Calculated properties

compound; space group; case; functional; remark; result
rhombohedral ScGaN2; R-3m; under uniaxial strain of +1.5% in the [11-20] direction; PBEsol; -; "c-axis length 14.75 Å; theoretical density 5.710 g/cm^3; average distance from each atom to its closest neighbor 2.129 Å; shortest Ga–X distance (X in the first shell) 2.109 Å; longest Ga–X distance (X = first-shell neighbor) 2.180 Å; avg. transverse strain εT -0.397 %"
tetragonal Ti2TaNi2Al11; P4mm; biaxially strained by +2% in the (100) plane; PBE; -; "c-axis length 16.18 Å; theoretical density 4.637 g/cm^3; average distance from each atom to its closest neighbor 2.710 Å; shortest Ni–X distance (X in the first shell) 2.557 Å; longest Ni–X distance (X = first-shell neighbor) 2.967 Å; out-of-plane strain normal to (100) -1.453 %"
SiO2; C2/c; -2.25% biaxial strain in the (001) plane; PBE; doubtful; c-axis length 9.002 Å
tetragonal Mg4SeTe3; P-4m2; biaxially strained by +0.75% in the (100) plane; PBEsol; -; "c-axis length 12.61 Å; theoretical density 3.663 g/cm^3; average distance from each atom to its closest neighbor 2.720 Å; shortest Se–X distance (X in the first shell) 2.616 Å; longest Se–X distance (X = first-shell neighbor) 2.625 Å; out-of-plane strain normal to (100) -0.709 %"
trigonal Ga2CS; P3m1; -; PBE; -; "c-axis length 6.238 Å; theoretical density 4.511 g/cm^3"
hexagonal TaNbN2; P-6m2; under uniaxial strain of +1.5% in the [11-20] direction; LDA; -; "c-axis length 5.691 Å; theoretical density 11.84 g/cm^3; average distance from each atom to its closest neighbor 2.200 Å; shortest Nb–X distance (X in the first shell) 2.206 Å; longest Nb–X distance (X = first-shell neighbor) 2.220 Å; avg. transverse strain εT -0.350 %"
hexagonal AlBNAs; P-6m2; under uniaxial strain of -1% in the [11-20] direction; PBE+D3(BJ); -; "c-axis length 6.485 Å; theoretical density 3.554 g/cm^3; average distance from each atom to its closest neighbor 1.873 Å; shortest B–X distance (X in the first shell) 1.873 Å; longest B–X distance (X = first-shell neighbor) 1.879 Å; avg. transverse strain εT 0.200 %"
rhombohedral Ge7Si3; R3m; under uniaxial strain of -3% in the [11-20] direction; PBEsol; -; "c-axis length 48.61 Å; theoretical density 4.584 g/cm^3; average distance from each atom to its closest neighbor 2.393 Å; shortest Ge–X distance (X in the first shell) 2.387 Å; longest Ge–X distance (X = first-shell neighbor) 2.453 Å; avg. transverse strain εT 0.598 %"
hexagonal Cs2Mg3N2Se; P6/mmm; -; PBE; doubtful; c-axis length 7.024 Å
hexagonal AlMoGeN; P-6m2; under 1.5 GPa; rev-vdW-DF2; doubtful; c-axis length 15.37 Å
tetragonal NaSb2NbO6; P4mm; -; PBE; doubtful; c-axis length 10.01 Å
hexagonal Au4Ge3Si3; P-6m2; -; PBE; doubtful; c-axis length 12.51 Å
rhombohedral Ni4GeSi3; R3; under uniaxial strain of +2.4% in the [1-100] direction; LDA; -; "c-axis length 7.781 Å; theoretical density 7.154 g/cm^3; average distance from each atom to its closest neighbor 2.347 Å; shortest Si–X distance (X in the first shell) 2.321 Å; longest Si–X distance (X = first-shell neighbor) 2.834 Å; avg. transverse strain εT -0.875 %"
rhombohedral RuIr3O8; R-3; biaxially strained by +1% in the (11-20) plane; PBE; -; "c-axis length 8.600 Å; theoretical density 11.11 g/cm^3; average distance from each atom to its closest neighbor 2.009 Å; shortest O–X distance (X in the first shell) 1.995 Å; longest O–X distance (X = first-shell neighbor) 2.039 Å; out-of-plane strain normal to (11-20) -0.752 %"
CeLaSb2Te2; P4mm; -1.5% uniaxial strain along [100]; PBEsol; -; "c-axis length 9.279 Å; theoretical density 7.452 g/cm^3; average distance from each atom to its closest neighbor 3.141 Å; shortest Ce–X distance (X in the first shell) 3.166 Å; longest Ce–X distance (X = first-shell neighbor) 3.310 Å; avg. transverse strain εT 0.498 %"
MoFeGa2Ge2; P-4m2; -1.6% uniaxial strain along [100]; LDA; -; "c-axis length 5.784 Å; theoretical density 7.992 g/cm^3; average distance from each atom to its closest neighbor 2.486 Å; shortest Fe–X distance (X in the first shell) 2.527 Å; longest Fe–X distance (X = first-shell neighbor) 2.800 Å; avg. transverse strain εT 0.617 %"
rhombohedral Cu3TaSe3S; R3m; biaxially strained by +0.5% in the (11-20) plane; PBEsol; -; "c-axis length 9.850 Å; theoretical density 6.149 g/cm^3; average distance from each atom to its closest neighbor 2.356 Å; shortest S–X distance (X in the first shell) 2.303 Å; longest S–X distance (X = first-shell neighbor) 2.310 Å; out-of-plane strain normal to (11-20) -0.305 %"
trigonal Ta2V3CN4; P3m1; biaxially strained by +2.4% in the (10-10) plane; PBE; -; "c-axis length 14.07 Å; theoretical density 9.565 g/cm^3; average distance from each atom to its closest neighbor 2.127 Å; shortest V–X distance (X in the first shell) 2.084 Å; longest V–X distance (X = first-shell neighbor) 2.195 Å; out-of-plane strain normal to (10-10) -1.190 %"
tetragonal BST50; I4mm; under uniaxial strain of -1% in the [100] direction; PBEsol; -; "c-axis length 8.000 Å; theoretical density 5.635 g/cm^3; average distance from each atom to its closest neighbor 2.076 Å; shortest Ba–X distance (X in the first shell) 2.755 Å; longest Ba–X distance (X = first-shell neighbor) 2.844 Å; avg. transverse strain εT 0.322 %"
Au2I3; R-3c; at 8 GPa; PBE; doubtful; c-axis length 19.71 Å
Ba2TiSnO6; P4/mmm; +1% biaxial strain in the (100) plane; PBEsol; -; "c-axis length 4.108 Å; theoretical density 6.609 g/cm^3; average distance from each atom to its closest neighbor 2.169 Å; shortest O–X distance (X in the first shell) 1.967 Å; longest O–X distance (X = first-shell neighbor) 2.086 Å; out-of-plane strain normal to (100) -0.591 %"
rhombohedral In3AlO6; R3; biaxially strained by +2.4% in the (10-10) plane; PBE; -; "c-axis length 14.61 Å; theoretical density 6.302 g/cm^3; average distance from each atom to its closest neighbor 2.029 Å; shortest O–X distance (X in the first shell) 1.930 Å; longest O–X distance (X = first-shell neighbor) 2.389 Å; out-of-plane strain normal to (10-10) -1.857 %"
tetragonal Fe6CoPdNi2; P4mm; under uniaxial strain of -3% in the [100] direction; PBEsol; -; "c-axis length 17.41 Å; theoretical density 8.989 g/cm^3; average distance from each atom to its closest neighbor 2.472 Å; shortest Co–X distance (X in the first shell) 2.402 Å; longest Co–X distance (X = first-shell neighbor) 2.561 Å; avg. transverse strain εT 1.571 %"
trigonal TaNbC; P3m1; biaxially strained by +4.5% in the (10-10) plane; r2SCAN; -; "c-axis length 15.56 Å; theoretical density 10.71 g/cm^3; average distance from each atom to its closest neighbor 2.166 Å; shortest Nb–X distance (X in the first shell) 2.183 Å; longest Nb–X distance (X = first-shell neighbor) 2.268 Å; out-of-plane strain normal to (10-10) -3.079 %"